DFT results

SrIrIn2 (space group Cmcm, orthorhombic) by DFT-LDA → density of states within about 0.2 eV of the Fermi level 0.507 states/eV per atom
W3MoSe4Te4 (space group Pm, monoclinic) by r²SCAN+rVV10 (remark: doubtful: it includes the strain energy of another functional's geometry) → formation energy -0.3 eV/atom
Ba2LaRuO6 (space group R-3, rhombohedral), C substitutional on O (C_O), substitution level 1/18 by HSE06 hybrid DFT (remark: not the ground state) → substitution energy 5.9 eV
KLaS2 (space group R-3m), (11-20) surface, 6.4 Å film by GW (G0W0 from r²SCAN) → calculated smallest direct gap 4.167 eV
Ta3V2C5(110) surface (space group I4/mmm, tetragonal), 4.3 Å thick film by DFT (PBEsol) → density of states within about 0.2 eV of the Fermi level 0.468 states/eV per atom
Ta8CoNi3Al12 (space group R-3m) by EAM (force field) (remark: doubtful: it relaxed to a cell whose proportions differ from the given one's by over 8%) → shear modulus (Hill average) 36.25 GPa, Young's modulus (Hill average) 99.11 GPa, elastic constant C11 168.1 GPa, elastic constant C12 97.58 GPa, elastic constant C13 98.18 GPa, elastic constant C33 195.7 GPa
Rb2MgMnF6 (space group P4/mmm), Ag substituting for Mg, 1 in 4 by rMS-RPBEl (remark: not the ground state) → net spin moment of the cell 19 μB, largest spin moment on one atom 4.432 μB
Ba2Al(10-10) surface (space group P-62m, hexagonal), 7.6 Å thick film by r2SCAN meta-GGA → mean distance to the nearest neighbour 3.256 Å, distance between the film's outermost nuclei 5.279 Å, shortest distance between two atoms 2.921 Å
CaIr2Zn4(101) surface (space group I4/mmm, tetragonal), 12.3 Å thick film by r²SCAN+SOC → work function 4.8 eV
GaPbIO6(11-20) surface (space group P312, trigonal), 7.8 Å thick film by HSEsol → electron affinity 4.6 eV
Zr3Ni (space group Cmcm, orthorhombic) by DFT-LDA → density of states within about 0.2 eV of the Fermi level 1.137 states/eV per atom
phi-AgIn2 (space group I4/mcm), W substituting for In, 1 in 16 by HSE06 hybrid DFT → density of states within about 0.4 eV of the Fermi level 0.401 states/eV per atom
LaY4P5 (space group Immm, orthorhombic) by r²SCAN-L (remark: doubtful: it includes the strain energy of another functional's geometry) → formation energy -1.8 eV/atom
PrLiIn5 (space group P4/mmm, tetragonal) by PBEsol+U (remark: doubtful: the run may have ended in a false, metastable or unconverged electronic or spin state) → density of states within about 0.4 eV of the Fermi level 0.562 states/eV per atom, spin polarisation near the Fermi level 25.82 %, largest spin moment on one atom 2.569 μB
Ga3AlP2NAs (space group Pm, monoclinic) by DFT (PBEsol) → transverse speed of sound in a polycrystal 3.355 km/s, elastic Debye temperature 422.0 K
SrTi4O8 (space group R-3m, rhombohedral), Hf substitutional on Ti (Hf_Ti) (site 1 of 2), substitution level 1/8 by r²SCAN+rVV10 → density of states within about 0.4 eV of the Fermi level 0.594 states/eV per atom
Ca2Pd2In3 (space group C2/m) by r2SCAN meta-GGA → volume 23 Å³/atom
KC (space group I4_1/acd, tetragonal), B substitutional on C (B_C), substitution level 1/16 by r2SCAN meta-GGA → calculated gap between filled and empty levels 1.386 eV
CaRh2GeP (space group I4mm, tetragonal) by DFT-LDA → density of states within about 0.4 eV of the Fermi level 0.505 states/eV per atom
Sc4PtZn2Ga (space group R-3m, rhombohedral), Ti substitutional on Sc (Ti_Sc) (8-fold site), substitution level 1/16 by DFT (PBEsol) → substitution energy 0.6 eV
Fe4CoGa2 (space group R-3m, rhombohedral) by r2SCAN meta-GGA (remark: doubtful) → bulk modulus 148 GPa
Sc3Co2Si4(010) surface (space group C2/m, monoclinic), 7.8 Å thick film by DFT (PBEsol) → work function 4.3 eV
Zr6AlAs2(10-10) surface (space group P-62m, hexagonal), 6.3 Å thick film by HSE06 hybrid DFT (remark: doubtful: it includes the strain energy of another functional's geometry) → surface energy 1.8 J/m2
CaGa2Sn(001) surface (space group Pnma, orthorhombic), 11.3 Å thick film by HISS (remark: doubtful: it includes the strain energy of another functional's geometry) → surface energy 0.6 J/m2
Bi3SbS6, thin film exposing the (110) face, about 8 Å thick, orientation given in the ordered crystal's axes, with tellurium in place of the outermost sulfur by DFT (PBEsol) → electron affinity 4.5 eV
wolframite-type ScTaO4 (space group P2/c) by r²SCANh → calculated widest gap near the Fermi level 5.594 eV, calculated gap between filled and empty levels 5.594 eV
FeTaNbS6 (space group P1, triclinic) by rVV10 (remark: doubtful) → mean electron effective mass 1.37 m_e
InSnI3(11-20) surface (space group R-3, rhombohedral), 8.0 Å thick film by DFT-LDA → calculated smallest direct gap 1.849 eV
In2Ga2AlAs5(100) surface (space group I-4m2, tetragonal), 4.1 Å thick film by HSE06 hybrid DFT → surface energy 0.5 J/m2
RhNbSe2Te2 (space group Pm), sheet, 1 layer by HSE06+D3(BJ) → calculated smallest direct gap 0.668 eV
Cd2Hg2SSe3 (space group R3m, rhombohedral), Te substitutional on Se (Te_Se) (next to 3 Cd and 1 Hg), substitution level 1/12 by vdW-DF3-opt2 (remark: doubtful: it includes the strain energy of another functional's geometry) → substitution energy 0.4 eV
TiAg2Al (space group P4/mmm), (110) surface, 6.3 Å film by DFT (PBEsol) (remark: doubtful) → density of states within about 0.2 eV of the Fermi level 0.822 states/eV per atom